Compound & Space group & System & Method & Remark & Result \\
\hline
thermal ALD of RuAl on Al/Ru-terminated RuAl(110) from Ru(Me-amd)2(CO)2, then Al(C2H5)3 & - & doses: 10 Pa for 2 s then 100 Pa for 10 s, with 5 s purges, Me-amd: N,N'-dimethylacetamidinate & a mean-field microkinetic model on r²SCAN+rVV10//rev-vdW-DF2 (worse than guessing on published processes) & this model missed its lab check; the precursor already loosens a ligand as it lands; the model has no sink for the precursor's carbon, so any that stays limits growth; the slab's lower magnetic state isn't used; no growth of RuAl, with solid C favoured; that may be false, as this functional puts deposition too far uphill & net Al growth per cycle (200 °C) 0.0083 atoms/nm²; net Ru growth per cycle (200 °C) 0.00 atoms/nm² \\
Si & Fd-3m & interstitial Hf at the Lomer edge dislocation, Burgers vector 1/2⟨110⟩, line along ⟨110⟩, glide plane (001), core structure: 5/7 ring, one defect per 15.4 Å of line & DFT-r2SCAN & not checked against measurements; the crystal between the cell's cores is strongly sheared & transition level above the bulk valence band (+1/0, in the bulk) 0.63 eV; transition level above the bulk valence band (0/-1, in the bulk) 0.72 eV \\
B atom dissolved interstitially in amorphous Ti35Al15N50 & - & relaxed from the largest voids, site-averaged & DFT-r2SCAN & a learned potential made the glass & Bader charge of B (at the easiest hop's saddle) 0.54 e; Bader volume of B (at the easiest hop's saddle) 8.4 Å³; magnetic moment of B (at the easiest hop's saddle) 0 μB; distance from B to its nearest atom (at the easiest hop's saddle) 1.52 Å \\
amorphous InGaZnO4 with a low mass density of 5.53 g cm⁻³ & - & Zn atom (neighbours O at 1.91, 1.99 and 2.06 Å; H at 1.63 Å; nearest metal Zn at 2.71 Å; 1.63 Å from the defect) at an O vacancy holding one H (charge -1; as H on metal; the missing O was bonded to 3 In and 1 Zn; nearest metals Zn at 2.1 Å, In at 2.3 Å, In at 2.5 Å, In at 2.5 Å and In at 2.8 Å) & HSE06 on r²SCAN geometries & such values missed their lab check; a learned potential made the glass; it may ionize in a larger cell; metals trap two of the electrons, and in HSE06 such forms are almost never as stable as charge +1 & quadrupole coupling C_Q of ⁶⁷Zn -22.7 MHz; field-gradient asymmetry η 0.78 \\
Zn-substituted Al dangling bond (three N back-bonds) near the Si3N4/polar Al0.25Ga0.75N interface & - & 0.7 Å from interface 1 on the Al0.25Ga0.75N side, metal-face Al0.25Ga0.75N(0001) in contact with Si3N4 & DFT-HSE06 & one site in one model & net spin moment (charge state -1) 1 μB; length of the Zn atom's shortest bond, to N (charge state -1) 2.063 Å; intrinsic atomic orbital (IAO) charge of the Zn atom (charge state -1) 1.19 e; largest Hirshfeld spin of one atom, on Zn (charge state -1) 0.35 μB \\
the gas-phase oxygen transfer RhCl(PF3)2 + N2O → RhOCl(PF3)2 + N2 & - & - & ωB97M-V//ωB97X-D3(BJ) & this method missed its lab check on transition metals' reaction enthalpies; a species has a lower, rearranged form & reaction enthalpy at 298 K -71.0 kJ/mol; Gibbs energy of reaction at 100 °C and 1 bar -75.9 kJ/mol; Gibbs energy of reaction at 200 °C and 1 bar -77.1 kJ/mol; Gibbs energy of reaction at 300 °C and 1 bar -78.5 kJ/mol; Gibbs energy of reaction at 400 °C and 1 bar -79.9 kJ/mol \\
(-111)-oriented monoclinic ZrO2 after surface hydroxylation (4.5 × 10¹⁴ OH/cm² in bridging sites) & - & surface Zr atom (bonded to 6 O; 1.4 Å below the adsorbate-free surface's top heavy atom) beside intact adsorbed EtCOOH, at a coverage of 0.75/nm² & r²SCAN+rVV10 & at best metastable, as a reacted form is lower; a bond of the surface opens & shortest bond length Zr-O 1.97 Å; longest bond length Zr-O 2.21 Å \\
monoclinic HfO2 & P21/c & Lu on Hf's site next to S on O's site, charge 0, spin 1/2, on the O site with 3 Hf at a mean 2.08 Å, about C1 symmetry, nucleus: O with 3 Hf at 2.08 to 2.15 Å, 2.57 Å from the atom with the most spin & r²SCAN on HSE06 geometries & this charge is never the stable one & quadrupole coupling eQVzz/h of ¹⁷O -1.23 MHz; net spin on the atom (in its Voronoi cell) 0.033 electrons \\
4H-SiC(0001), with one OH on each top Si atom & - & ordered monolayer of the silanetriol C6H3F5O3Si (O-H* + R-Si(OH)3 → O-Si(OH)2R* + H2O, R = pentafluorophenyl) & r²SCAN+rVV10 on rev-vdW-DF2 geometries & not checked against measurements; on the hexagonally stacked one of this polytype's two terraces; the silanes aren't cross-linked; a small difference, which magnifies errors & reaction energy per added molecule (on going from 3.05 to 3.49 per nm², negative if favourable) 1.5 eV; reaction energy per added molecule (on going from 3.49 to 4.07 per nm², negative if favourable) 2.5 eV \\
Si migration along the hcp Ru (11-21)[1-100] symmetric tilt GB & - & - & DFT-r2SCAN & this method missed its lab check & migration barrier of the pair of substitutional Si and a vacancy on Ru sites (along [1-100]) 1.39 eV; migration barrier of the pair of substitutional Si and a vacancy on Ru sites (along [11-2-6]) 1.46 eV \\
reaction Ni(tmeda)Cl* → Ni(tmeda)* + Cl* on Al-terminated NiAl(100) & - & tmeda: tetramethylethylenediamine & harmonic transition-state theory on RPBE//rev-vdW-DF2 & - & log10 of the forward rate constant in s⁻¹ (200 °C) 10.9; log10 of the forward rate constant in s⁻¹ (300 °C) 11.2; log10 of the forward rate constant in s⁻¹ (400 °C) 11.4; log10 of the backward rate constant in s⁻¹ (300 °C, per site at unit coverages) 9.7 \\
Ge(100)-(2×1), with one F on each dimer atom & - & etch step (*Ge)2(*GeF)GeF + HCl(g) → (*Ge)2GeClF + *GeHF (HCl breaking the Ge-Ge dimer bond), 1.28 nm² cell & HSE06-D3(BJ)//r²SCAN+rVV10 & not checked against measurements & adsorption energy before reaction (negative if bound) -0.29 eV; reaction energy (from the separated reactants to the product) -0.96 eV \\
clean Mo(110) surface & - & C atom (bonded to O and 2 C, and to Mo of the surface; C-O 1.42 Å, C-C 1.47 to 1.51 Å, C-surface Mo 2.36 Å; one of 2 alike) of intact adsorbed Ru(acac)3, at a coverage of 0.65/nm² & RPBE ΔSCF on r²SCAN+rVV10 geometries & not checked against measurements; partly dissociated, with a bond stretched by over 18%; at best metastable, as a reacted form is lower & core-level C 1s binding-energy shift (relative to C bonded to 4 H in gaseous CH4, after adding the adsorbate-free surface's work function) -0.95 eV \\
the aqueous cleavage of the In-N bond of [In(OH)3-NH2]⁻ (a cluster model of InN in an alkali) by H3PO4 & - & 3 further explicit waters, etchant at 1 mol/L, a path on which the metal first binds the new group & ωB97M-V/SMD//B3LYP-D4 & this method missed its lab check; the change with temperature is unreliable; the metal has fewer neighbors than in many solids, so may react far more easily than its film; the metal may hold too few waters; ωB97M-V's barriers on metals are below measured ones & Gibbs energy barrier at 80 °C (largest rise from the reactants or any minimum reached first, even off the path) 50.6 kJ/mol; Gibbs energy barrier at 160 °C (largest rise from the reactants or any minimum reached first, even off the path) 51.2 kJ/mol \\
amorphous SiO2 surface with 4.1 OH groups per nm² & - & band of the rock of CH3 bonded to N (mixed with the rock of CH3 bonded to C; rock of CH2 bonded to C and N; the higher in wavenumber of 2 such; one mode per cell) at the reacting site after the step (O)2Hf(NEtMe)2* + H2O → (O)2Hf(NEtMe)(OH)* + HNEtMe (earlier: Hf(NEtMe)4 binds at O-H and loses NEtMe as HNEtMe, then the grafted group loses NEtMe as HNEtMe to another O-H), 1.5 nm² supercell & rev-vdW-DF2 & not checked against measurements; one small patch, and a learned potential made the glass; the product may have lower forms & infrared intensity (per cell, field normal to the surface) 0.2 km/mol \\
interstitial H in amorphous In-Si oxide (In:Si = 14:1) & - & - & HISS & a learned potential made the glass; not checked against measurements & standard deviation over sites of the transition level (+1/-1, counting only the hydride at -1) 0.19 eV \\